| compound | space group | method | remark | result |
|---|---|---|---|---|
| Ni8Mn7TaAs8 | R3m, no. 160 | DFT (r2SCAN) | - | largest atomic moment 3.98 μB; magnetisation 0.97 T; size of the spin polarisation at Fermi level 98 %; lead of parallel spins over the best other order 30 meV per magnetic atom |
| Ni3O4 | Cmmm, no. 65 | r2SCAN+U | - | largest atomic moment 1.66 μB; magnetisation 0.00 T; lead of parallel spins over the best other order -105.4 meV per magnetic atom |
| CuSi2O5 | Pmma, no. 51 | r2SCAN+U | the magnetic order is undecided | largest atomic moment 0.75 μB; magnetisation 0.12 T; lead of parallel spins over the best other order 0.0 meV per magnetic atom |
| CoMnO5B | P2_1/c, no. 14 | r2SCAN+U | - | largest atomic moment 2.57 μB; magnetisation 0.52 T; lead of parallel spins over the best other order 25 meV per magnetic atom |